DFT results

At the HSE level, BaSrS6 [Pc, no. 7] (superlattice with a 2 + 2 repeat) shows a mean bond length at the Ba site for 9-fold coordination of 3.301 Å.
At the HSE level, Sc2TaNbN4 [R3m, no. 160] (superlattice with a 1 + 1 repeat) shows an enthalpy of formation of -1.70 eV atom⁻¹.
According to r²SCAN, In2SbAs [P4/mmm, no. 123] (superlattice with a 1 + 1 repeat) has an electronic density of states near the Fermi level (within about 0.4 eV) of 0.536 states/eV per atom.
According to r²SCAN, Hf2Ru2SiGe [P-6m2] (1 + 1 superlattice) has an electronic density of states near the Fermi level (within about 0.4 eV) of 0.602 states/eV per atom.
According to r²SCAN, NbIrCo2 [Ama2, no. 40] has an electronic density of states near the Fermi level (within about 0.4 eV) of 0.818 states/eV per atom, a spin polarization near the Fermi level of -54.98 % and a maximum spin magnetic moment on a single atom of 1.329 μB.
According to PET-MAD-S 1.6 (machine-learned potential), LaAuInGa2 [Imm2, no. 44] has a G_VRH of 30.92 GPa, an E_VRH of 82.62 GPa, an ω_max(Γ) of the simulation cell of 218.6 cm-1, a Poisson's ratio (Voigt–Reuss–Hill average) of 0.336, a polycrystalline longitudinal elastic wave velocity v_l of 3.745 km/s and a transverse acoustic velocity v_T in polycrystalline form of 1.862 km/s.
At the r²SCAN level, Sr3CaAg2Sb2 [P-4m2, no. 115] shows an enthalpy of formation of -0.79 eV atom⁻¹.
At the PET-OMat-S+D3(BJ) (machine-learned potential) level, MgHgCd2Se4 [I-4, no. 82] (superlattice with a 1 + 1 repeat) shows a bulk modulus B_0 of 49 GPa.